Computed values

At the LDA level, ZrSiTe in P4/nmm (remark: doubtful: it relaxed to a cell whose proportions differ from the given one's by over 8%) shows an elastic constant C44 of 60.23 GPa, a Poisson's ratio (Hill average) of 0.195, a longitudinal speed of sound in a polycrystal of 4.525 km/s, a transverse speed of sound in a polycrystal of 2.786 km/s and an elastic Debye temperature of 332.9 K.

At the MACE-MPA-0 (machine-learned potential) level, Mn₃AsC in Pm-3m (remark: not the ground state) shows a shear modulus (Hill average) of 58.87 GPa, a Young's modulus (Hill average) of 140.3 GPa, an elastic constant C11 of 173.1 GPa, an elastic constant C12 of 27.14 GPa, an elastic constant C44 of 50.98 GPa and a Poisson's ratio (Hill average) of 0.192.

According to MACE-MPA-0 (machine-learned potential), CdZnGe2O6 in R3 (remark: without LO-TO splitting) has a highest zone-center phonon frequency of 648 cm⁻¹.

According to PBEsol, Al₂In₂ScYN₆ in P3m1 has a volume of 11.2 Å³ per atom.